First-principles data

DFT-r2SCAN predicts that Ra3AlN3 (space group P63/m, #176) has a magnetic moment per atom of 0.00 μB/atom.
HSE06+D3 predicts that CdGa2SnP4 (space group Pc) has a magnetic moment per atom of 0.00 μB/atom.
r²SCAN+rVV10 gives InAl2Sb3 (space group P-4m2, #115) a magnetic moment per atom of 0.00 μB/atom.
DFT-r2SCAN predicts that ZnTeO4 (space group Cmmm) has a magnetic moment per atom of 0.00 μB/atom.
r²SCAN+rVV10 gives Pt2CrSe2 (space group P2/c) a magnetic moment per atom of 0.00 μB/atom.
DFT-PBEsol predicts that Cu5S2Cl3 (space group C2, #5) has a magnetic moment per atom of 0.00 μB/atom.
HSE06+D3 gives Tl2S (dithallium sulfide) (space group P63/mmc, #194) a magnetic moment per atom of 0.00 μB/atom.
DFT-r2SCAN gives SrLaAlSiO6 (space group F-43m) a magnetic moment per atom of 0.00 μB/atom.
r²SCAN+D4 predicts that Ac2HPO2 (space group Cmcm) has a magnetic moment per atom of 0.00 μB/atom.
DFT-PBEsol predicts that Hf2Ti4Os5Hg (space group P4/mmm) has a magnetic moment per atom of 0.00 μB/atom.
DFT-r2SCAN gives U2Re2C3 (space group C2/m, #12) a magnetic moment per atom of 0.00 μB/atom.
DFT-r2SCAN predicts that Hf3Zr2C2 (space group P21/m, #11) has a magnetic moment per atom of 0.00 μB/atom.
optB86b-vdW gives TaSi2P4 (space group R3m, #160) a magnetic moment per atom of 0.00 μB/atom.
r²SCAN+rVV10 predicts that MoTeSe (space group Pm, #6) has a magnetic moment per atom of 0.00 μB/atom.
DFT-r2SCAN predicts that Be2Mn2Al3Ir5Se16 (space group P2/m, #10) has a magnetic moment per atom of 0.00 μB/atom.
DFT-r2SCAN predicts that MgAg2SiPo4 (space group I-4) has a magnetic moment per atom of 0.00 μB/atom.
r²SCAN+rVV10 gives Na3SnBi2 (space group Fmmm, #69) a magnetic moment per atom of 0.00 μB/atom.
DFT-PBEsol gives ScRu2Sb (space group Fm-3m, #225) a magnetic moment per atom of 0.00 μB/atom.
DFT-r2SCAN gives RaPbF6 (space group P21/c) a magnetic moment per atom of 0.00 μB/atom.
DFT-r2SCAN gives LiAlW2Si3N8 (space group P21/m, #11) a magnetic moment per atom of 0.00 μB/atom.
r²SCAN+rVV10 predicts that InGeAsSe (space group R3m, #160) has a magnetic moment per atom of 0.00 μB/atom.
DFT-r2SCAN gives La4Nb4W5O27 (space group Cmmm, #65) a magnetic moment per atom of 0.00 μB/atom.
r²SCAN+rVV10 predicts that Li2Ag4PbBr8 (space group P-3m1, #164) has a magnetic moment per atom of 0.00 μB/atom.
DFT-r2SCAN predicts that Ti2Nb3Cu2 (space group I4/mmm, #139) has a magnetic moment per atom of 0.00 μB/atom.